one Y atom on free-standing monolayer 1H-MoTe2 with two Te vacancies, one in each face and as close as they can be, at its deepest site by r2SCAN+rVV10 -> distance from the sheet's mid-plane 0.00 Å, Bader charge of Y 1.51 e, Hirshfeld moment of Y 0.17 μB, net spin moment 1 μB, shortest Y-Mo distance 2.77 Å, shortest Y-Te distance 3.18 Å
individual Na atom on free-standing graphene with a pore-6 defect (six atoms of one ring removed) and 6 O substitutionals on the rim sites, where the adatom comes to rest by r2SCAN+rVV10 (remark: this method missed its lab check) -> distance from the sheet's mid-plane 0.00 Å
lone Pd adatom on a suspended 1H-MoS₂ sheet, one layer thick, with a 21.8° tilt boundary of pentagons and heptagons with Mo-Mo bonds, where the adatom comes to rest by r2SCAN+rVV10 (remark: this method missed its lab check) -> distance from the sheet's mid-plane 1.43 Å
single Na adatom on a free-standing pristine GaSe monolayer, where the adatom comes to rest by r2SCAN+rVV10 (remark: this method missed its lab check) -> distance from the sheet's mid-plane 4.38 Å
Sn (single atom) / free-standing pristine 1L 1H-MoSe₂, TS for passing through the sheet by r2SCAN+rVV10 -> distance from the sheet's mid-plane 0.88 Å, Bader charge of Sn 0.75 e, Hirshfeld moment of Sn 0.00 μB, net spin moment 0 μB, shortest Sn-Se distance 2.44 Å, shortest Sn-Mo distance 2.54 Å
single In atom on free-standing graphene with a six-atom vacancy (one ring removed) whose 6 edge atoms are each terminated by one F, where the adatom comes to rest by r2SCAN+rVV10 (remark: this method missed its lab check) -> distance from the sheet's mid-plane 2.45 Å
Zr (single atom) / free-standing pristine 1L 1H-TaS₂, TS for passing through the sheet by rev-vdW-DF2 -> distance from the sheet's mid-plane 0.58 Å, Bader charge of Zr 1.64 e, Hirshfeld moment of Zr 0.00 μB, net spin moment 0 μB, shortest Zr-S distance 2.37 Å, shortest Zr-Ta distance 2.85 Å
one Ta atom on a free-standing 1H-WS₂ monolayer with an S tetravacancy, two adjacent sites vacant in both the top and bottom faces, TS for passing through the sheet by r2SCAN+rVV10 -> distance from the sheet's mid-plane 0.47 Å, Bader charge of Ta 0.85 e, Hirshfeld moment of Ta 0.31 μB, net spin moment 1 μB, shortest Ta-W distance 2.46 Å, shortest Ta-S distance 2.48 Å
single H atom on pristine freestanding graphene, at the saddle point for passage through the sheet by r2SCAN+rVV10 -> distance from the sheet's mid-plane 0.00 Å, Bader charge of H 0.53 e, magnetic moment in the PAW sphere of H 0.00 μB, shortest distance from the guest H to the sheet's C 1.21 Å, largest displacement of an atom of the sheet 0.05 Å, deformation energy of the sheet 0.30 eV
lone zirconium atom on a free-standing one-layer 1H-MoS₂ membrane with one vacant S column (two S atoms missing), TS for passing through the sheet by r2SCAN+rVV10 -> distance from the sheet's mid-plane 0.00 Å, Bader charge of Zr 1.31 e, Hirshfeld moment of Zr 0.00 μB, net spin moment 0 μB, shortest Zr-Mo distance 2.41 Å, shortest Zr-S distance 2.72 Å
1T-PtSe₂ monolayer, free-standing, with adjacent upper-face and lower-face Se vacancies at minimum separation and one Cu atom, where the adatom comes to rest by r2SCAN+rVV10 (remark: this method missed its lab check) -> distance from the sheet's mid-plane 1.26 Å
single Hf adatom on substrate-free graphene with a Stone-Wales defect, TS for passing through the sheet by r2SCAN+rVV10 -> distance from the sheet's mid-plane 0.05 Å, Bader charge of Hf 2.15 e, Hirshfeld moment of Hf 0.00 μB, net spin moment 0 μB, shortest Hf-C distance 2.04 Å, deformation energy of the sheet 10.86 eV
lone Li adatom on a suspended 1H-MoS₂ sheet, one layer thick, with a 21.8° tilt boundary of pentagons and heptagons with Mo-Mo bonds, TS for passing through the sheet by r2SCAN+rVV10 -> distance from the sheet's mid-plane 0.00 Å, Bader charge of Li 0.80 e, Hirshfeld moment of Li 0.02 μB, net spin moment 1 μB, shortest Li-S distance 2.23 Å, shortest Li-Mo distance 2.33 Å
one Li atom on free-standing graphene with a 21.8° tilt boundary of pentagons and heptagons, where it lands by r2SCAN+rVV10 (remark: this method missed its lab check) -> distance from the sheet's mid-plane 1.83 Å
lone yttrium atom on a free-standing one-layer 1H-TaS₂ membrane with one vacant S column (two S atoms missing), TS for passing through the sheet by rev-vdW-DF2 -> distance from the sheet's mid-plane 2.04 Å, Bader charge of Y 1.61 e, Hirshfeld moment of Y 0.00 μB, net spin moment 0 μB, shortest Y-S distance 2.70 Å, shortest Y-Ta distance 3.25 Å
one He atom on free-standing pristine monolayer 1T-PtSe2, at the equilibrium physisorption geometry by r2SCAN+rVV10 -> distance from the sheet's mid-plane 4.63 Å, Bader charge of He 0.00 e, shortest distance from the guest He to the sheet's Se 3.86 Å, largest displacement of an atom of the sheet 0.00 Å, net spin moment 0.00 μB
single Ca adatom on a free-standing pristine InSe monolayer, where the adatom comes to rest by r2SCAN+rVV10 (remark: this method missed its lab check) -> distance from the sheet's mid-plane 4.22 Å
single Co atom on freestanding pristine graphene, TS for passing through the sheet by r2SCAN+rVV10 -> distance from the sheet's mid-plane 0.38 Å, Bader charge of Co 0.85 e, Hirshfeld moment of Co 0.43 μB, net spin moment 1 μB, shortest Co-C distance 1.82 Å, deformation energy of the sheet 13.40 eV
lone palladium atom on a free-standing one-layer 1H-TaS₂ membrane with one vacant S column (two S atoms missing), where the adatom comes to rest by rev-vdW-DF2 (remark: the same calculation in r2SCAN+rVV10 missed its lab check) -> distance from the sheet's mid-plane 1.28 Å
one Mg atom on free-standing monolayer h-BN with a single B vacancy whose 3 rim atoms are replaced by O, at the transition state for passing through by r2SCAN+rVV10 -> distance from the sheet's mid-plane 1.01 Å, Bader charge of Mg 1.62 e, Hirshfeld moment of Mg 0.15 μB, net spin moment 0 μB, shortest Mg-O distance 1.84 Å, deformation energy of the sheet 5.71 eV
Ir (single atom) / free-standing pristine 1L 1H-WSe₂, where the adatom comes to rest by r2SCAN+rVV10 (remark: this method missed its lab check) -> distance from the sheet's mid-plane 2.71 Å
one B atom on free-standing monolayer h-BN with a single B vacancy, at its landing spot on the sheet by r2SCAN+rVV10 -> distance from the sheet's mid-plane 0.00 Å, Bader charge of B 2.26 e, magnetic moment in the PAW sphere of B 0.00 μB, shortest distance from the guest B to the sheet's N 1.44 Å, largest displacement of an atom of the sheet 0.34 Å, net spin moment 0.00 μB
lone silver atom on a free-standing one-layer 1H-MoSe₂ membrane with one vacant Se column (two Se atoms missing), where the adatom comes to rest by r2SCAN+rVV10 (remark: this method missed its lab check) -> distance from the sheet's mid-plane 2.24 Å
lone gold atom on a free-standing one-layer 1H-TaS₂ membrane with one vacant S column (two S atoms missing), where the adatom comes to rest by rev-vdW-DF2 (remark: the same calculation in r2SCAN+rVV10 missed its lab check) -> distance from the sheet's mid-plane 1.51 Å
single Pt atom on freestanding monolayer 1H-MoS₂ with a V_Mo defect, where the adatom comes to rest by r2SCAN+rVV10 (remark: this method missed its lab check) -> distance from the sheet's mid-plane 0.52 Å
one Co atom on free-standing monolayer 1H-WS2 with two S vacancies, one in each face and as close as they can be, at the transition state for passing through by r2SCAN+rVV10 -> distance from the sheet's mid-plane 0.00 Å, Bader charge of Co -0.48 e, Hirshfeld moment of Co 1.11 μB, net spin moment 1 μB, shortest Co-W distance 2.16 Å, deformation energy of the sheet 3.88 eV
Sc (single atom) / free-standing pristine 1L 1H-MoTe₂, where the adatom comes to rest by r2SCAN+rVV10 (remark: this method missed its lab check) -> distance from the sheet's mid-plane 3.66 Å
Cu single atom on pristine 2D hexagonal bilayer SiO₂, free-standing, at the global energy minimum by r2SCAN+rVV10 -> distance from the sheet's mid-plane 0.01 Å, Bader charge of Cu 0.11 e, Hirshfeld moment of Cu 0.59 μB, net spin moment 1 μB, shortest Cu-O distance 3.06 Å, shortest Cu-Si distance 3.44 Å
single W adatom on suspended graphene with one C vacancy, biaxially stretched by 4%, TS for passing through the sheet by r2SCAN+rVV10 -> distance from the sheet's mid-plane 0.00 Å, Bader charge of W 1.42 e, Hirshfeld moment of W 1.69 μB, net spin moment 2 μB, shortest W-C distance 1.85 Å, deformation energy of the sheet 1.21 eV
Cu adatom on freestanding pristine 1H-MoS₂ monolayer, biaxially stretched by 2%, where the adatom comes to rest by r2SCAN+rVV10 (remark: this method missed its lab check) -> distance from the sheet's mid-plane 2.63 Å
lone Zn atom on a free-standing graphene membrane with a divacancy, 4 of its perimeter carbon atoms being replaced by N, where the adatom comes to rest by r2SCAN+rVV10 (remark: this method missed its lab check) -> distance from the sheet's mid-plane 0.01 Å
Ta (single atom) / free-standing pristine 1L 1H-MoTe₂, where the adatom comes to rest by r2SCAN+rVV10 (remark: this method missed its lab check) -> distance from the sheet's mid-plane 3.33 Å